First-principles data

At the HISS level, interstitial H near the interface of SiO2 on the polar faces of 4H-SiC (7.0 Å into the 4H-SiC from interface 2, the C face, (000-1), of 4H-SiC against SiO2, bonded to 1 C + 1 Si at charge +1, bonded to 4 Si at charge -1, Fermi level at the VBM of 4H-SiC, against H2 molecules) (remark: one site in one model; not checked against measurements) shows a formation energy (charge +1) of 0.35 eV, a formation energy (charge 0) of 3.26 eV and a formation energy (charge -1) of 4.63 eV.
According to HSE06, antimony incorporated on the zinc sublattice in cubic zinc telluride has a distance from the Sb atom to its nearest neighbour, Te (charge +2) of 2.82 Å, a displacement of the Sb atom from the lattice site (charge +2) of 0.03 Å, a distance from the Sb atom to its nearest neighbour, Te (charge +1) of 2.86 Å, a displacement of the Sb atom from the lattice site (charge +1) of 0.28 Å, a distance from the Sb atom to its nearest neighbour, Te (charge 0) of 2.82 Å and a displacement of the Sb atom from the lattice site (charge 0) of 1.11 Å.
According to scalar-relativistic CCSD(T), a two-atom system of uncharged F and La in free space (lowest state identified, atoms colliding head-on, vs. initial relative kinetic energy) (remark: not checked against measurements) has a distance of closest approach (at 1000 eV) of 0.4922 Å.
At the PW6B95-D3(BJ)//ωB97X-D3(BJ) level, gas-phase N2H4 oxidative addition at (TMM)Ru(CO)2 forming (TMM)Ru(NH2)2(CO)2 (tmm: trimethylenemethane) (remark: the same calculation in ωB97M-V missed its lab check on transition metals' reaction enthalpies; a species has a lower, rearranged form) shows a reaction enthalpy at 298 K of 43.3 kJ/mol.